[DFT (r2SCAN)] Ir (#225), Cu_Ir at the (111) CTB (remark: not checked against measurements): E_seg at the site nearest the fault plane, negative for binding = -0.182 eV
[hybrid DFT (HSE06)] m-HfO2(001) on a-SiO2, O atom (bonded to 2 Si at 1.61 to 1.62 Å with an angle of 130°; 6.7 Å into the amorphous SiO2 from the interface) in a stack (remark: one small model of the interface): ground-state intrinsic atomic orbital charge q_IAO of O = -0.93 e
[optB88-vdW//rev-vdW-DF2] NH3 adsorbed on Mo(110) precovered with 4.5 N(CH3)2 per nm², 1.12 nm² cell (remark: the same calculation in rev-vdW-DF2 missed its lab check on clean surfaces; the layer rearranges into a higher form than its reference, and a lower one may exist): surface binding energy of the adsorbate, Eb (negative if bound) = -0.57 eV, coverage-induced change in adsorption energy from the clean surface (positive if weaker) = 0.55 eV
[DFT (PBEsol)] Σ21 (4-21)[11-2] symmetric tilt grain boundary in rock-salt TaC (remark: not checked against measurements): work of separation = 3.73 J/m^2
[r2SCAN+rVV10] Ca2SnO4 (Ruddlesden-Popper), stress-free, space group Pbca, the ideal Ruddlesden-Popper cell's axes a ≤ b (remark: this method missed its lab check): a-axis soft-mode frequency = 248 cm^-1, soft TO mode frequency for E ∥ b = 248 cm^-1, frequency of the c-polarised soft phonon = 210 cm^-1, soft-mode share of the a-axis lattice permittivity = 0.12, relative weight of the soft mode in the phonon part of the permittivity (E ∥ b) = 0.12, fractional soft-mode contribution to ε_ion along c = 0.27
[RPBE] Fe (#229), 1/2⟨111⟩ pure screw dislocation, 1/2⟨111⟩ dislocation, line direction ξ = ⟨111⟩, dipole supercell with cores 22 Å apart (remark: not checked against measurements): E_core (rc = b) = 0.219 eV/Å, total dislocation energy per unit length, core plus elastic = 0.540 eV/Å, prelogarithmic factor Kb²/4π = 0.197 eV/Å, excess volume per unit length of dislocation line = 3.0 Å³/Å
[DFT (r2SCAN)] amorphous form of InGaZnO4, In atom (bonded to 6 O; 2.67 Å from the defect) at interstitial H (charge -1; as a hydroxyl; nearest metals Ga at 2.5 Å, In at 2.7 Å, In at 2.9 Å, In at 2.9 Å and Zn at 3.0 Å) (remark: not checked against measurements; a learned potential made the glass; it may ionize in a larger cell; metals trap two of the electrons, and in HSE06 such forms are almost never as stable as charge +1; includes a lasting rearrangement of the glass; without the cell's charged background, about 0.2 eV higher per unit of positive charge; with the core hole its sign may differ): initial-state ΔBE(In 1s) vs. the In mean in the defect-free film = 0.18 eV, initial-state contribution to the In 1s binding energy shift, referenced to the same atom with no defect present = 0.45 eV
[optB88-vdW//rev-vdW-DF2] surface step SiI* + H* → HI* + Si* over Si-terminated NiSi2(111) (remark: not checked against measurements): reaction energy for separately adsorbed reactants and products = 0.97 eV
[hybrid DFT (HSE06)] beta-Si3N4, Sb_Si defect, charge 0, spin 1/2, about Cs symmetry, nucleus: Si with 4 N at 1.67 to 1.74 Å, 3.07 Å from the atom with the most spin, mean of 2 alike (remark: this charge is never the stable one; the isotropic part lacks core polarization): smallest-magnitude principal value of the ²⁹Si hyperfine tensor = -3.73 MHz, median-magnitude eigenvalue of A(²⁹Si) = -3.95 MHz, largest-magnitude principal value of the ²⁹Si hyperfine tensor = -11.3 MHz
[B2GP-PLYP-D3(BJ)//ωB97X-D3(BJ)] the gas-phase ion-pair formation e⁻ + BMe2(AsH3) → BMe(AsH3)⁺ + CH3⁻ + e⁻ (remark: not checked against measurements; the neutral has a lower form): Eth (thermochemical, 0 K) = 10.02 eV
[optB88-vdW//rev-vdW-DF2] reaction Ti(cyclo[CCHCHCHCH])* → Ti* + cyclo[CCHCHCHCH]* on Si-terminated C54-TiSi2(111) precovered with 2.2 Ti(Cp) per nm², supercell area of 1.82 nm² (remark: the same calculation in rev-vdW-DF2 missed its lab check on clean surfaces' barriers; the program warned about an electronic state; only an estimate, as no saddle converged): Ea of the reverse step, with the products adsorbed apart as the reference = 0.34 eV
[DFT (r2SCAN)] amorphous HfO2 with 6.7 OH per nm², then modified (OH replaced by F: 0.8 per nm²), recoil ejection of HfF from the surface, T = 0 K, supercell area 1.19 nm², outward normal recoil of the whole HfF species, with its Hf atom 1.67 Å deeper than the topmost atom and 6 Hf–O bonds to the surface (remark: a learned potential made the glass): mean length of its Hf-O bonds to the surface (before the kick) = 2.17 Å, Hf-F bond length within the group (before the kick) = 1.97 Å, Σq_Bader of the group before the kick = 1.93 e, Bader charge on the kicked Hf atom before the kick = 2.67 e, average Bader charge on the bonded O neighbours prior to recoil = -1.32 e
[transition-state theory on optB88-vdW//r2SCAN+rVV10] methylated amorphous SiO2 (a model of SiOCH), with 2.8 Si-CH3 and 1.4 OH per nm², pentakis(dimethylamido)tantalum adsorbed, 1.45 nm² cell, gas at 10 Pa (remark: not checked against measurements; one patch of a glass that a learned potential made; the slab may have a lower form): log10 of the equilibrium fractional coverage by the intact molecule at 250 °C, ignoring reactions = -5.0
[ωB97M-V//ωB97X-D3(BJ)] the gas-phase dissociative ionization e⁻ + MgCp(NHMe) → MgCp + NHMe⁺ (rearranged) + 2 e⁻ (remark: not checked against measurements): Eth (thermochemical, 0 K) = 9.17 eV
[PBE0-D3(BJ)//ωB97X-D3(BJ)] gaseous IrI⁻, quartet, anion of: iridium monoiodide (remark: a ground state's spin is unsure): electronic energy of the doublet relative to the quartet = 0.09 eV
[r2SCAN ΔSCF on r2SCAN+rVV10 geometries] clean RuAl(110), surface Ru atom (bonded to 6 Al and 4 Ru, and to O of the adsorbate; 0.1 Å above the adsorbate-free surface's top heavy atom) beside intact adsorbed WOCl4, coverage 1.00 × 10¹⁴ cm⁻² (remark: its lab check passed, but had no case like this; at best metastable, as a reacted form is lower): binding energy offset of the ruthenium 3d5/2 photoemission peak from the substrate's own peak = 0.03 eV, Ru 3d5/2 core-level shift excluding final-state screening, relative to the same line of the substrate = 0.16 eV, final-state (screening) contribution to the Ru 3d5/2 binding energy shift from the substrate line = -0.13 eV
[ωB97M-V with measured sublimation enthalpies and rev-vdW-DF2's formation energy of the solid] heterogeneous reaction Mo(CO)6(gas) + 2 SiHCl3(gas) + 2 H2(gas) → MoSi2(solid) + 6 CO(gas) + 6 HCl(gas) (remark: this method missed its lab check): ΔH_rxn(298 K) = 5.32 eV
[RPBE on rescaled r2SCAN geometries] Cu (#225), self-supporting film (orientation (111), thickness 3.1 nm), thickness: 15 atomic layers, adsorbate: H (ordered, top side only), coverage: 9 atoms/nm² (remark: this method missed its lab check on elements' work functions): electron work function W, mean of the top and bottom sides = 4.62 eV
[PBE0-D3(BJ)//ωB97X-D3(BJ)] gas-phase dissociative ionization e⁻ + CHF2CHF → CHF=CHF + F⁺ + 2 e⁻, parent molecule: 1,2,2-trifluoroethyl radical (remark: not checked against measurements): Eth (thermochemical, 0 K) = 19.93 eV
[DFT (r2SCAN)] interfacial Cu in the Ir(111)/Ta-TaN(0001) coincidence interface (Ta-terminated TaN, WC structure type), preferred site, area per solute 1.02 nm², surface cell ratio 16:13, relative rotation 13.9°, residual TaN strain 2.7% / 2.7% (remark: an idealized interface, with no sites tried inside the TaN): nearest Ir neighbour distance from the Cu solute = 2.66 Å, Bader charge of the Cu solute = 0.38 e, Hirshfeld magnetic moment on the Cu solute atom = 0.00 Bohr magnetons, V_Vor(Cu solute) = 14.5 Å^3
[r2SCAN + T-matrix and Boltzmann transport] diamond-cubic Ge (#227), Li_i defect, q = +1, defect density 1×10²⁰ cm⁻³, without phonon-carrier scattering (remark: this method missed its lab check on dopants that give free carriers): mean inverse phonon lifetime at 0.5 THz from defect-induced force-constant changes alone = 0.0011 ns⁻¹, mean inverse phonon lifetime at 1 THz from defect-induced force-constant changes alone = 0.024 ns⁻¹, mean inverse phonon lifetime at 1.5 THz from defect-induced force-constant changes alone = 0.20 ns⁻¹, mean inverse phonon lifetime at 2 THz from defect-induced force-constant changes alone = 3.6 ns⁻¹, mean inverse phonon lifetime at 3 THz from defect-induced force-constant changes alone = 19 ns⁻¹, mean inverse phonon lifetime at 4 THz from defect-induced force-constant changes alone = 15 ns⁻¹
[optB88-vdW//rev-vdW-DF2] reaction Si2H6* + Cl* → SiH3SiH2* + HCl* on Si-terminated tetragonal WSi2(112) (remark: the same calculation in rev-vdW-DF2 missed its lab check; a lower path, on which other bonds change too, may exist): activation energy Ea (reference: reactants adsorbed separately) = 1.50 eV
[DFT (r2SCAN)] Ni at the Rh(111)/α-quartz SiO2(0001) coincidence interface with O-terminated SiO2, interfacial solute density of one atom per 0.81 nm², 13:4 surface cells in coincidence at 13.9°, SiO2 side strained by -1.5% and -1.5% (remark: not checked against measurements; an idealized interface, with no sites tried inside the SiO2): E_seg at the most favorable segregation site, relative to a substitutional site in bulk Rh (negative if bound) = -0.50 eV
[rev-vdW-DF2] H2 adsorbed on Si/Ti-terminated Ti5Si3(0001) (remark: the program warned about an electronic state): ΔE_ZPE,ads = 0.11 eV, net adsorbate charge (Bader partitioning of the electron density) = -0.08 e, change in work function due to adsorption of one adsorbate per 1.44 nm² = -0.10 eV, highest harmonic wavenumber of the adsorbate = 3541 cm^-1